Simulation summary

tetragonal MgLa$_2$Cu$_3$Zn$_4$ intermetallic in P$\bar{4}$m2, #115, neutral Cu antisite on the Mg site (Cu$_{\mathrm{Mg}}$), 40-atom simulation cell / r2SCAN / density of states N(E) averaged over approximately E$_F$ ± 0.4 eV 0.674 states/eV per atom
rhombohedral Mn$_6$SiGe$_3$ in R3m, #160 / PBEsol / density of states N(E) averaged over approximately E$_F$ ± 0.4 eV 0.967 states/eV per atom / spin polarization near the Fermi level 40.69 % / maximum spin magnetic moment on a single atom 1.088 μ_B / E$_{mix}$ (ref. Mn$_3$Ge$_2$ and Mn$_3$Si$_2$, both R$\bar{3}$m) -3.027 meV per atom
PbCdSn3Te5 in Cm / PBEsol / density of states N(E) averaged over approximately E$_F$ ± 0.4 eV 0.197 states/eV per atom
cubic HfIrCoAl intermetallic in F$\bar{4}$3m, #216, neutral Al vacancy (V$_{\mathrm{Al}}$), 32-atom simulation cell / r2SCAN / density of states N(E) averaged over approximately E$_F$ ± 0.4 eV 0.343 states/eV per atom / spin polarization near the Fermi level 40.26 % / total spin moment m$_s$ of the cell 5.139 μ_B / maximum spin magnetic moment on a single atom 1.160 μ_B
rhombohedral Ca$_2$Rh$_3$Zn intermetallic in R$\bar{3}$m, #166 / rev-vdW-DF2 / density of states N(E) averaged over approximately E$_F$ ± 0.4 eV 0.887 states/eV per atom
MgYAu2 in P63/mmc, Cd substituting for Mg, 1 in 8 / HSE06 / density of states N(E) averaged over approximately E$_F$ ± 0.4 eV 0.449 states/eV per atom
orthorhombic MgLa$_2$Pt$_3$Sn$_4$ intermetallic in C222, #21, Bi replacing Sn (Bi$_{\mathrm{Sn}}$) (site 3 of 3), sublattice concentration 1/12 / HSE06 / density of states N(E) averaged over approximately E$_F$ ± 0.4 eV 0.300 states/eV per atom
tetragonal Pd$_6$AuAg intermetallic in P4/mmm, #123, Pt replacing Pd (Pt$_{\mathrm{Pd}}$) (next to 4 Ag and 8 Pd), sublattice concentration 1/24 / r2SCAN / density of states N(E) averaged over approximately E$_F$ ± 0.4 eV 1.056 states/eV per atom
cubic Pd$_3$In intermetallic in Pm$\bar{3}$m, #221 / r2SCAN-L / density of states N(E) averaged over approximately E$_F$ ± 0.4 eV 0.719 states/eV per atom
monoclinic indium gallium antimonide InGa$_2$Sb$_3$ in C2, #5, Al replacing In (Al$_{\mathrm{In}}$), sublattice concentration 1/6 / r2SCAN / density of states N(E) averaged over approximately E$_F$ ± 0.4 eV 0.343 states/eV per atom
cubic La$_4$Rh$_3$ intermetallic in I$\bar{4}$3d, #220, neutral Rh antisite on the La site (Rh$_{\mathrm{La}}$), 28-atom simulation cell / HSE06 / density of states N(E) averaged over approximately E$_F$ ± 0.4 eV 0.480 states/eV per atom
SrPdP in I41md / HSE06 / density of states N(E) averaged over approximately E$_F$ ± 0.4 eV 0.355 states/eV per atom
trigonal potassium titanium niobium oxide K$_3$TiNb$_2$O$_9$ in P$\bar{3}$m1, #164, neutral O self-interstitial (O$_{\mathrm{i}}$), 30-atom simulation cell / PBEsol / density of states N(E) averaged over approximately E$_F$ ± 0.4 eV 0.003 states/eV per atom
monoclinic Hf$_2$Ni$_3$Cu$_4$ intermetallic in C2/m, #12, Zr replacing Hf (Zr$_{\mathrm{Hf}}$), sublattice concentration 1/8 / PBEsol / density of states N(E) averaged over approximately E$_F$ ± 0.4 eV 0.537 states/eV per atom
Y2Pd3AgAl4 in C222, Au substituting for Pd (4-fold site), 1 in 9 / r2SCAN+SOC / density of states N(E) averaged over approximately E$_F$ ± 0.4 eV 0.560 states/eV per atom
orthorhombic MoRu$_2$Ni$_2$ intermetallic in Fmm2, #42 / rev-vdW-DF2 / density of states N(E) averaged over approximately E$_F$ ± 0.4 eV 1.251 states/eV per atom
tetragonal CoCuIn$_2$ intermetallic in P4/mmm, #123, neutral In antisite on the Cu site (In$_{\mathrm{Cu}}$), 32-atom simulation cell / r2SCAN+rVV10 / density of states N(E) averaged over approximately E$_F$ ± 0.4 eV 0.304 states/eV per atom / total spin moment m$_s$ of the cell 0.000 μ_B / maximum spin magnetic moment on a single atom 1.198 μ_B
BaPdN in P42/mmc, neutral H interstitial, 24-atom cell / HSE06 / density of states N(E) averaged over approximately E$_F$ ± 0.4 eV 0.350 states/eV per atom
tetragonal CaPtGa$_5$ intermetallic in P4/mmm, #123, Al replacing Ga (Al$_{\mathrm{Ga}}$) (12-fold site), sublattice concentration 1/20 / LDA / density of states N(E) averaged over approximately E$_F$ ± 0.4 eV 0.302 states/eV per atom
γ-VH$_2$ in Fm$\bar{3}$m, #225, Mo replacing vanadium (Mo$_{\mathrm{V}}$), sublattice concentration 1/16 / PBEsol / density of states N(E) averaged over approximately E$_F$ ± 0.4 eV 0.498 states/eV per atom
triclinic PdCu$_2$Pt$_3$Rh$_3$Ti$_3$ in P$\bar{1}$, #2 / r2SCAN / density of states N(E) averaged over approximately E$_F$ ± 0.4 eV 0.352 states/eV per atom / G$_H$ 108.8 GPa / aggregate Young's modulus Y (VRH) 281.9 GPa / E$_{mix}$ (ref. TiRhPtPd and TiRhPtCu, both Pmmm) -3.648 meV per atom / Poisson's ratio (Voigt–Reuss–Hill average) 0.295 / polycrystalline longitudinal sound velocity 5.470 km/s
Sr2FeAlO6 in P4/mmm, neutral Sr vacancy, 40-atom cell / r2SCAN / density of states N(E) averaged over approximately E$_F$ ± 0.4 eV 0.325 states/eV per atom / spin polarization near the Fermi level -56.71 % / maximum spin magnetic moment on a single atom 2.845 μ_B
tetragonal TiPd$_6$Bi intermetallic in P4/mmm, #123, neutral Ti antisite on the Bi site (Ti$_{\mathrm{Bi}}$), 32-atom simulation cell / PBEsol / density of states N(E) averaged over approximately E$_F$ ± 0.4 eV 0.471 states/eV per atom
rhombohedral Ta$_3$Mo$_2$ intermetallic in R$\bar{3}$m, #166, neutral Mo vacancy (V$_{\mathrm{Mo}}$), 35-atom simulation cell / LDA / density of states N(E) averaged over approximately E$_F$ ± 0.4 eV 0.756 states/eV per atom
tetragonal lanthanum copper oxide LaCu$_2$O$_4$ in I4$_1$/a, #88 / r2SCAN / density of states N(E) averaged over approximately E$_F$ ± 0.4 eV 0.221 states/eV per atom / spin polarization near the Fermi level 77.41 % / maximum spin magnetic moment on a single atom 0.322 μ_B
In5Ga3 in Fmmm / r2SCAN-L / density of states N(E) averaged over approximately E$_F$ ± 0.4 eV 0.447 states/eV per atom
monoclinic CoPtNiAl intermetallic in Cm, #8, Fe replacing Al (Fe$_{\mathrm{Al}}$), sublattice concentration 1/9 / r2SCAN+rVV10 / density of states N(E) averaged over approximately E$_F$ ± 0.4 eV 0.781 states/eV per atom / spin polarization near the Fermi level -47.16 % / total spin moment m$_s$ of the cell 24.8 μ_B / maximum spin magnetic moment on a single atom 2.874 μ_B
orthorhombic Ta$_4$Cr$_7$Mo intermetallic in C222$_1$, #20, intermediate pair / PBEsol / density of states N(E) averaged over approximately E$_F$ ± 0.4 eV 1.052 states/eV per atom / pair interaction energy (negative = attractive) -0.052 eV
tetragonal indium gallium sulfide InGaS$_2$ in I4/mcm, #140, Hg replacing Ga (Hg$_{\mathrm{Ga}}$), sublattice concentration 1/8 / SOGGA11 / density of states N(E) averaged over approximately E$_F$ ± 0.4 eV 0.185 states/eV per atom
tetragonal Mg$_4$RhCu$_3$ intermetallic in P4/mmm, #123, Fe replacing Rh (Fe$_{\mathrm{Rh}}$), sublattice concentration 1/4 / PBEsol / density of states N(E) averaged over approximately E$_F$ ± 0.4 eV 0.439 states/eV per atom / spin polarization near the Fermi level -14.18 % / total spin moment m$_s$ of the cell 2.389 μ_B / maximum spin magnetic moment on a single atom 2.327 μ_B
trigonal strontium lanthanum palladium arsenide SrLaPd$_2$As$_2$ in P$\bar{3}$m1, #164, Na replacing Sr (Na$_{\mathrm{Sr}}$), sublattice concentration 1/4 / r2SCAN (remark: doubtful) / density of states N(E) averaged over approximately E$_F$ ± 0.4 eV 0.325 states/eV per atom
TaWN in P31m, neutral N vacancy (site 2 of 2), 27-atom cell / optB88-vdW / density of states N(E) averaged over approximately E$_F$ ± 0.4 eV 0.532 states/eV per atom